First-principles data

CdAuRhY (No. 47)
functional: rev-vdW-DF2
energy of formation: -0.5 eV/atom

NiBaS3 (No. 194)
functional: DFT (LDA)
energy of formation: -1.2 eV/atom

In2TeSe (No. 99)
functional: optB88-vdW
energy of formation: -0.4 eV/atom

In2SeS (Cm)
functional: r2SCAN+rVV10
remark: doubtful: it includes the strain energy of another functional's geometry
energy of formation: -0.7 eV/atom